Simulation summary

We ran r2SCAN+rVV10 on a rocksalt MgO/BeO (111) superlattice (1 and 1 cation planes in turn, stress-free, space group R3) (remark: not checked against measurements; the rock-salt cell is probably only metastable; the structure is a saddle, not a minimum) and found that its calculated electronic band gap is 6.17 eV. When La-doped polar orthorhombic HfO$_2$ (Pca2₁) with La on 6.25% of cation sites and charge-compensating vacancies on 1.56% of O sites ((111) thin film, +2% epitaxial strain, one Hf$_{30}$La$_2$O$_{63}$ SQS supercell, lowest unconstrained path found for ferroelectric switching of 32 f.u.) is calculated with HSE06 on r2SCAN+rVV10 geometries, the calculated electronic band gap (at the transition state) is 5.01 eV. When ferroelectric Pca21-phase ZrO$_2$ with uncompensated V_O (3.12% of O sites) ((001) film at +2% biaxial strain, Zr32O62 cell, lowest unconstrained path found for polarization reversal in 32 formula units) is calculated with HSE06 on r2SCAN+rVV10 geometries, the calculated electronic band gap (at the transition state) is 2.09 eV. We ran GGA-PBEsol on a (101) superlattice of rutile TiO2 and SiO2 (3 and 1 cation planes in turn, stress-free, space group P21/c) (remark: not checked against measurements) and found that its calculated electronic band gap is 1.87 eV. We ran HSE06 on r2SCAN+rVV10 geometries on the 180-degree domain wall lying in (010) in ferroelectric Pca21 HfO$_2$ (0% a-axis and +1.5% b-axis strain transverse to the polar axis, tetragonal pattern maintained, polar layers in registry) (remark: not checked against measurements) and found that its calculated electronic band gap (of a single domain, on the supercell's k-mesh) is 6.09 eV, its calculated electronic band gap (with the walls, on the supercell's k-mesh) is 5.96 eV, its VBM position relative to the single-domain VBM is 0.16 eV and its CBM shift with respect to the single domain is 0.02 eV. When wurtzite AlN with Y on 16.7% of the cation sites, with the dopants filling whole columns along c (stress-free, Al40Y8N48 cell, lowest unconstrained path found for polarization reversal in 48 formula units) is calculated with HSE06 on r2SCAN+rVV10 geometries, the calculated electronic band gap (at the transition state) is 3.95 eV. When Ca-doped polar orthorhombic Hf$_{0.75}$Zr$_{0.25}$O$_2$ (Pca2₁) with Ca on 6.25% of cation sites and charge-compensating vacancies on 3.12% of O sites (zero external stress, single Hf$_{23}$Zr$_7$Ca$_2$O$_{62}$ SQS cell, concerted ferroelectric switching by O migration across the cation layers via Pbcm) is calculated with HSE06 on r2SCAN+rVV10 geometries, the calculated electronic band gap (at the transition state) is 4.91 eV. When Y/W co-doped tetragonal ZrO$_2$ (P42/nmc) with 6.25% Y and 3.12% W on the cation sites (fully relaxed Zr$_{29}$Y$_2$WO$_{64}$ supercell, one special quasi-random structure) is calculated with LDA (remark: not checked against measurements), the calculated electronic band gap (counting any defect levels) is 2.95 eV. We ran r²SCAN on zinc blende Al0.75Sc0.25N with Mg on 4.17% of the cation sites and Si on 4.17% of the cation sites (stress-free, one quasi-random Al32Sc12Si2Mg2N48 cell) (remark: the same calculation in HSE06 missed its lab check) and found that its calculated electronic band gap (counting any defect levels) is 3.03 eV. We ran LDA on polar orthorhombic (Pca21) ZrO2 with Al on 3.12% of the cation sites and V on 3.12% of the cation sites (stress-free, one quasi-random Zr30AlVO64 cell) (remark: not checked against measurements) and found that its calculated electronic band gap (counting any defect levels) is 1.69 eV. We ran r²SCAN on non-polar orthorhombic (Pbcn) Hf0.5Zr0.5O2 with Mg on 3.12% of the cation sites and W on 3.12% of the cation sites (stress-free, one quasi-random Hf15Zr15MgWO64 cell) (remark: not checked against measurements) and found that its calculated electronic band gap (counting any defect levels) is 3.42 eV. When a bilayer of GaSe-type GaInSe2 (Se-Ga-In-Se from the bottom) on ZrSe2 in AbC AccA stacking (stacking notation starts at the bottom, capitals mark anions, common in-plane lattice imposed on the layers) is calculated with HSE06 on r2SCAN+rVV10 geometries (remark: not checked against measurements), the calculated electronic band gap is 1.23 eV. When Zr-alloyed PbTiO$_3$ perovskite with 2 Zr on the Ti sublattice per 8 formula units (single stress-free SQS cell, P4mm) is calculated with LDA (remark: not checked against measurements; functionals give different forms of the perovskite cell), the calculated electronic band gap is 1.91 eV. We ran GGA-PBEsol on Al-doped polar orthorhombic Hf$_{0.5}$Zr$_{0.5}$O$_2$ (Pca2₁) with Al on 12.5% of cation sites and charge-compensating vacancies on 3.12% of O sites (-2% biaxial strain relative to the polar phase's (001) plane, lowest-energy orientation for this phase, one Hf$_{14}$Zr$_{14}$Al$_4$O$_{62}$ SQS cell) (remark: not checked against measurements) and found that its calculated electronic band gap (counting any defect levels) is 3.38 eV. We ran HSE06 on polar orthorhombic (Pca21) Hf0.5Zr0.5O2 with Ho on 18.8% of the cation sites and compensating vacancies on 4.69% of the O sites (stress-free, one quasi-random Hf13Zr13Ho6O61 cell) (remark: not checked against measurements; the polar phase is strongly distorted; a more distorted form of the stress-free polar phase is lower; 4f levels left out) and found that its calculated electronic band gap (counting any defect levels) is 5.35 eV. We ran HSE06 on r2SCAN+rVV10 geometries on Sc-doped polar orthorhombic HfO$_2$ (Pca2₁) with Sc on 12.5% of cation sites and charge-compensating vacancies on 3.12% of O sites ((001)-oriented film at 0% epitaxial strain, biaxial, one Hf$_{28}$Sc$_4$O$_{62}$ special quasirandom structure, uniform switching through the t-phase) (remark: the tetragonal structure is distorted) and found that its calculated electronic band gap (at the transition state) is 5.77 eV.